First-principles data

According to PBEsol ΔSCF on r2SCAN+rVV10 geometries, a surface N atom (bonded to N and 2 Si; 0.1 Å below the adsorbate-free surface's top heavy atom) beside reacted O3 (split into O (on Si) and O2 (on N and Si)) on β-Si3N4 (0001) surface without adsorbates (adsorbate coverage of 0.67 per nm²) (remark: its lab check passed, but had no case like this; the surface is metastable, as it has a lower form; other products may be lower; less sure, as electrons probably drifted into a level that the hole pulls down) has a binding energy Eb of the nitrogen 1s level with respect to the vacuum level of the surface without adsorbates (calibrated to one measured line) of 404.66 eV and a N 1s BE shift from the substrate signal of 1.85 eV.
At the r2SCAN ΔSCF on r2SCAN+rVV10 geometries level, an N atom (in a molecule with no bond to the surface; bonded to H and 2 C; accepting an H bond from O) of intact adsorbed HNMe2 on α-cristobalite SiO2(101) with 4.9 single silanols per nm² (coverage 0.61 per nm²) (remark: its lab check passed, but had no case like this) shows a binding energy Eb of the nitrogen 1s level with respect to the vacuum level of the surface without adsorbates (calibrated to one measured line) of 405.21 eV.
According to PBEsol ΔSCF on r2SCAN+rVV10 geometries, an N atom (bonded to 2 C and Sn, and to Mo of the surface; one of 2 alike) of intact adsorbed Sn(NMe2)4 on Mo(110)-(2×1) with 0.5 ML of O in threefold hollow sites (adsorbate coverage of 0.89 per nm²) (remark: its lab check passed, but had no case like this) has a N 1s core-level binding energy relative to EF (calibrated against one experimental peak) of 398.60 eV.